First-principles data

transition-state theory on rev-vdW-DF2//r2SCAN+rVV10 (no better than guessing on published processes) predicts that the initial uptake of bis(ethylcyclopentadienyl)ruthenium after the inhibitor aniline (100 Pa; a full layer wherever it stays) on bare W(110) surface versus a methylated amorphous SiO₂ surface used to model SiOCH, with 2.8 Si-CH₃ and 1.4 OH per nm² (p_precursor = 10 Pa) (remark: this method missed its lab check on sticking probabilities; first steps on ideal surfaces, not a film's selectivity; one patch of a glass that a learned potential made; the slab may have a lower form; this approach missed its lab check on selectivity; uptake on SiOCH is rough; uptake on W(110) may be too high) has a log10 of the uptake selectivity for W(110) over SiOCH (ratio of rates) at 250 °C of 17.2 and a log10 of the uptake selectivity for W(110) over SiOCH (ratio of rates) at 350 °C of 13.7.